r²SCAN+rVV10 gives K3P2 [C2/c] a magnetic moment at the P site of 0.16 μB.
r²SCAN predicts that CaAcZn2 [Fm-3m] has an imaginary part of the interband dielectric function at 0.5 eV of 40, an imaginary part of the interband dielectric function at 0.75 eV of 39, an imaginary part of the interband dielectric function at 1 eV of 31, an imaginary part of the interband dielectric function at 1.25 eV of 21, an imaginary part of the interband dielectric function at 1.5 eV of 21 and an imaginary part of the interband dielectric function at 2 eV of 21.
HSE predicts that TlU2O6 [Imma] has a largest sphere-integrated U moment magnitude of 0.89 μB.
r²SCAN+rVV10 gives CeH2Cl6 [C2/c] a nearest-neighbour bond length d(H–Cl) of 1.29 Å and a nearest-neighbour bond length d(Ce–Cl) of 2.50 Å.